Task: estimate the r²SCAN result for hafnium diboride (#191) (AlB2 structure, sheared on the (0001) plane in the [1-100] direction, all other stresses zero).
Answer: shear modulus G at small strain 273 GPa